{"formula": "K2Li2PtO4", "sg": "C2/m, no. 12", "xc": "LDA", "remark": "doubtful: it includes the strain energy of another functional's geometry", "formation energy [eV per atom]": -1.60}
{"formula": "Au3CuAg2", "sg": "C2/m, no. 12", "case": "[010] axis strained uniaxially by +1.5%", "xc": "PET-MAD-S 1.6 (machine-learned potential)", "remark": "without LO-TO splitting", "highest zone-center phonon frequency [cm⁻¹]": 176}
{"formula": "MgHg5Se4Te2", "sg": "P3m1, no. 156", "case": "-1% (0001) biaxial strain", "xc": "LAK", "theoretical band gap [eV]": 0.00}
{"formula": "ordered WGe0.5Si1.5", "sg": "Cm, no. 8", "xc": "MACE-MPA-0 (machine-learned potential)", "formation energy [eV per atom]": -0.25}
{"formula": "YGaSe2", "sg": "R-3m, no. 166", "xc": "r2SCAN50", "theoretical smallest direct gap [eV]": 4.124}
{"formula": "ordered Ga0.4Al0.6P0.6As0.4", "sg": "R3m, no. 160", "case": "-0.5% (0001) biaxial strain", "xc": "r2SCAN", "theoretical smallest direct gap [eV]": 1.861}
{"formula": "Mg2BN2Cl", "sg": "C2/c, no. 15", "xc": "r2SCAN", "lattice constant a [Å]": 9.038, "lattice constant b [Å]": 6.489, "lattice constant c [Å]": 6.505, "density [g/cm³]": 2.282, "mean distance to the nearest neighbour [Å]": 1.763, "β of the conventional cell [°]": 110.3, "experiment": "Mg2BN2Cl (orthorhombic): density = 2.385 g/cm³ (powder, X-ray density)"}
{"formula": "IrCu5", "sg": "R32, no. 155", "xc": "PET-OMAD-S (machine-learned potential)", "remark": "without LO-TO splitting", "highest zone-center phonon frequency [cm⁻¹]": 251}
{"formula": "Sn2C3Si3", "sg": "R3m, no. 160", "xc": "r2SCAN", "density [g/cm³]": 4.392, "mean distance to the nearest neighbour [Å]": 2.062, "lattice constant a [Å]": 3.640, "lattice constant c [Å]": 35.35, "mean distance from the C site to its 4 nearest neighbours [Å]": 2.115}
{"formula": "ordered In0.4Ga0.2Al0.4As", "sg": "I-4m2, no. 119", "case": "keeping the In2GaAl2P5 lattice", "xc": "r2SCAN", "mean distance to the nearest neighbour [Å]": 2.412, "mean distance from the As site to its 4 nearest neighbours [Å]": 2.443}
{"formula": "Mg2ScSn", "sg": "P4/mmm, no. 123", "case": "+1.2% (001) biaxial strain", "xc": "vdW-DF-cx", "volume [Å³ per atom]": 21.8}
{"formula": "ordered Cd0.5Hg0.5Sn0.5Ge0.5As2", "sg": "I-4, no. 82", "xc": "r2SCAN", "volume [Å³ per atom]": 26.9}
{"formula": "Cd3Mg4S6Se", "sg": "R3m, no. 160", "xc": "HSE06", "theoretical smallest direct gap [eV]": 2.974}
{"formula": "ordered Sn0.5Ge1.5C", "sg": "P3m1, no. 156", "xc": "r2SCAN", "density of states within about 0.2 eV of the Fermi level [states/eV per atom]": 0.117}
{"formula": "ordered Cd0.5Hg0.5BeTe2", "sg": "P3m1, no. 156", "xc": "PET-OMat-S (machine-learned potential)", "bulk modulus [GPa]": 41}
{"formula": "Hf2CO", "sg": "I41/amd", "xc": "r2SCAN", "resistivity from phonons at 300 K (in the basal plane) [μΩ cm]": 17.90, "resistivity from phonons at 300 K (along c) [μΩ cm]": 41.87, "electron-phonon coupling constant λ": 0.832, "electrons' mean free path at 300 K [nm]": 5.311}